Computed values

1. Si (111) with an amorphous SiO₂ overlayer, slab 2 of 3: r2SCAN+rVV10 (remark: an idealized interface; not checked against measurements) inverse interface capacitance with relaxed ions 5.1 m²/F, added equivalent oxide thickness with relaxed ions 1.8 Å
2. rutile RuO₂ (100) with an orthorhombic YF₃ (010) overlayer: r2SCAN+rVV10 (remark: an idealized interface; this method failed its lab check) inverse interface capacitance with relaxed ions 1.0 m²/F, added equivalent oxide thickness with relaxed ions 0.4 Å
3. rutile RuO₂ (110) with a hexagonal AlN (101̄0) overlayer: r2SCAN+rVV10 (remark: an idealized interface; this method failed its lab check) inverse interface capacitance with relaxed ions 0.0 m²/F, added equivalent oxide thickness with relaxed ions 0.0 Å
4. rutile RuO₂ (100) with a cubic LaAlO₃ (110) (distorted by relaxation) overlayer: r2SCAN+rVV10 (remark: an idealized interface; this method failed its lab check) inverse interface capacitance with relaxed ions 1.2 m²/F, added equivalent oxide thickness with relaxed ions 0.4 Å
5. fcc Pt (111) with a cubic BaF₂ (111) overlayer: r2SCAN+rVV10 (remark: an idealized interface; this method failed its lab check) inverse interface capacitance with relaxed ions -0.6 m²/F, added equivalent oxide thickness with relaxed ions -0.2 Å
6. cubic Fe (110) with a cubic ZrO₂ (110) (distorted by relaxation) overlayer: r2SCAN+rVV10 (remark: it rests on a soft mode; an idealized interface; this method failed its lab check) inverse interface capacitance with relaxed ions 0.9 m²/F, added equivalent oxide thickness with relaxed ions 0.3 Å
7. fcc Pd (110) with a pyrochlore La₂Zr₂O₇ (110) overlayer: r2SCAN+rVV10 (remark: an idealized interface; this method failed its lab check) inverse interface capacitance with relaxed ions 3.0 m²/F, added equivalent oxide thickness with relaxed ions 1.0 Å
8. cubic Ir (100) with an orthorhombic ScAlN₂ (010) overlayer: r2SCAN+rVV10 (remark: an idealized interface; this method failed its lab check) inverse interface capacitance with relaxed ions -0.6 m²/F, added equivalent oxide thickness with relaxed ions -0.2 Å
9. cubic FeCo (110) with an orthorhombic Si₂CN₄ (100) overlayer: r2SCAN+rVV10 (remark: an idealized interface; this method failed its lab check) inverse interface capacitance with relaxed ions -2.2 m²/F, added equivalent oxide thickness with relaxed ions -0.8 Å
10. I-42d SiO2(110) on P63/mmc Ru(10-11): r2SCAN+rVV10 (remark: an idealized interface; this method failed its lab check) inverse interface capacitance with relaxed ions -2.6 m²/F, added equivalent oxide thickness with relaxed ions -0.9 Å
11. bcc W (100) with a tetragonal HfO₂ (001) (distorted by relaxation) overlayer: r2SCAN+rVV10 (remark: an idealized interface; this method failed its lab check) inverse interface capacitance with relaxed ions 0.2 m²/F, added equivalent oxide thickness with relaxed ions 0.1 Å
12. fluorite-type NiSi₂ (110) with an orthorhombic CaZrO₃ (010) overlayer: r2SCAN+rVV10 (remark: it rests on a soft mode; an idealized interface; this method failed its lab check) inverse interface capacitance with relaxed ions 0.8 m²/F, added equivalent oxide thickness with relaxed ions 0.3 Å
13. cubic HfN (100) with a cubic LaAlO₃ (110) overlayer: r2SCAN+rVV10 (remark: carriers leaked into the film; an idealized interface; this method failed its lab check) inverse interface capacitance with relaxed ions 1.1 m²/F, added equivalent oxide thickness with relaxed ions 0.4 Å
14. fcc Pt (100) with a cubic MgAl₂O₄ (100) overlayer: r2SCAN+rVV10 (remark: an idealized interface; this method failed its lab check) inverse interface capacitance with relaxed ions -0.7 m²/F, added equivalent oxide thickness with relaxed ions -0.2 Å
15. ML WS₂ with a cubic SrF₂ (111) overlayer: r2SCAN+rVV10 (remark: an idealized interface; this method failed its lab check) inverse interface capacitance with relaxed ions 6.0 m²/F, added equivalent oxide thickness with relaxed ions 2.1 Å
16. ML SnS₂ with a SiO₂ (101) (P4₁2₁2) overlayer, which rearranged: r2SCAN+rVV10 (remark: an idealized interface; this method failed its lab check) inverse interface capacitance with relaxed ions -0.7 m²/F, added equivalent oxide thickness with relaxed ions -0.3 Å
17. P42/nmc HfO2(001), distorted by relaxation, on Fm-3m ZrN(100): r2SCAN+rVV10 (remark: an idealized interface; this method failed its lab check) inverse interface capacitance with relaxed ions 0.2 m²/F, added equivalent oxide thickness with relaxed ions 0.1 Å
18. tetragonal WSi₂ (110) with a cubic BaF₂ (111) overlayer: r2SCAN+rVV10 (remark: an idealized interface; this method failed its lab check) inverse interface capacitance with relaxed ions 0.2 m²/F, added equivalent oxide thickness with relaxed ions 0.1 Å
19. cubic TaC (100) with an orthorhombic AlGaN₂ (010) overlayer: r2SCAN+rVV10 (remark: carriers leaked into the film; an idealized interface; this method failed its lab check) inverse interface capacitance with relaxed ions -1.7 m²/F, added equivalent oxide thickness with relaxed ions -0.6 Å
20. cubic ZrN (100) with a tetragonal LaOF (001) overlayer: r2SCAN+rVV10 (remark: an idealized interface; this method failed its lab check) inverse interface capacitance with relaxed ions -0.1 m²/F, added equivalent oxide thickness with relaxed ions 0.0 Å